Computed values

According to HSE06, BaSnF6 (R-3m) has a calculated minimum vertical gap between the valence and conduction bands of 7.61 eV.

According to diffusion Monte Carlo on cohesion (with LDA's fixed nodes, against r²SCAN), Sr<sub>2</sub>SiS<sub>4</sub> (P2<sub>1</sub>/m) has a DMC correction to E<sub>coh</sub> of -0.04 eV atom⁻¹.

At the a fit to the RPA's screening (on r²SCAN's bands) level, beta-B<sub>2</sub>O<sub>3</sub> shows an inverse range of the dielectric screening of 1.57 Å⁻¹.

According to HSE06, NaTl<sub>3</sub>F<sub>6</sub> (Fm-3m) has a calculated minimum vertical gap between the valence and conduction bands of 4.87 eV.

According to r2SCAN, an orthorhombic CaCl<sub>2</sub>(110) slab (Pnnm) has an ionization potential (IP) of 7.82 eV.

According to r²SCAN+rVV10, Ge<sub>5</sub>Se<sub>4</sub>S (C2/m) has a density of 5.52 g cm⁻³, an E<sub>hull</sub> (compound itself excluded from the hull) of 92 meV per atom and a cohesive energy per atom of 3.58 eV atom⁻¹.

According to r2SCAN, PrFe4B4 (P42/n) (no spin) has a density of 7.21 g cm⁻³ and a DOS(E<sub>F</sub>) of 0.711 per eV per atom.

According to r2SCAN, a Zr<sub>3</sub>Fe<sub>4</sub>Sn<sub>4</sub>(011) slab (Pnma) has a γ<sub>surf</sub> of 1.46 J/m^2.